When a knocked-on hafnium atom in hafnium oxide (monoclinic baddeleyite structure, axes a < b < c, β = 99°, bonded to 7 O, 192-atom cell at 0 K, kicked along [1 0.27 -0.19], 39° from pointing at a bonded neighbour, on a line that passes 0.9 Å from the O atom 4.3 Å ahead, one trajectory after a recoil of 11.9 eV) is calculated with r²SCAN molecular dynamics, the number of surviving Hf vacancies is 0.00, the number of surviving O vacancies is 0.00, the number of surviving interstitials, off-site atoms and antisites is 1, the like-atom replacement count is 0.00 and the final distance of the primary recoil atom from its original lattice site is 1.3 Å.